crystal  space group  system  theory  result
ZnHg3S2Se2  Cmm2  -2% uniaxial deformation along [100]  DFT-r2SCAN  a-axis length 8.173 angstrom; b 8.418 angstrom; unit-cell edge length c 6.004 angstrom; theoretical density 7.149 g cm⁻³; mean nearest-neighbour distance 2.463 angstrom; minimum first-shell coordination distance d_min of Zn 2.336 angstrom
Mo2HfSe4Te2  Cm  -  optB88-vdW  density of states N(E) averaged over approximately EF ± 0.2 eV 0.468 states/eV per atom
SiBi4Se7  P-3m1  -  r2SCAN+rVV10  volume per atom 27.5 Å^3/atom
Sn2ZnBeAs4  I-42m  -  SCAN  volume per atom 23.6 Å^3/atom
Ni2Ru4Lu5La  I4/mmm  -  DFT-r2SCAN  E_f -0.41 eV/atom
AgC4N3  Ima2  -  SevenNet-l3i5+D3(BJ) (machine-learned potential)  volume per atom 15.4 Å^3/atom
Ba2AgKSb2  P-6m2  -  SevenNet-l3i5 (machine-learned potential)  E_f -0.61 eV/atom
Ru3TaTi2  Cmmm  -  DFT-r2SCAN  E_f -0.70 eV/atom
C7H7N5O2S  P-1  under 6 GPa  HSEsol  theoretical bandgap energy 4.36 eV
Mg7PbS6Se2  P3m1  -  DFT-HSE06  CBM effective mass 1.17 m₀
TiBi2Sb  Cmc21  on the lattice of HfBi2Sb  DFT-PBEsol  density of states N(E) averaged over approximately EF ± 0.2 eV 0.601 states/eV per atom; shear modulus (VRH average) 29.90 GPa; Young's modulus E in the Hill approximation 75.64 GPa; Poisson's ratio (Voigt–Reuss–Hill average) 0.265; vL (polycrystal) 3.151 km/s; transverse acoustic velocity vT in polycrystalline form 1.782 km/s
FeBa4  Pm-3m  -  WC  magnetic moment 0.41 Bohr magnetons per atom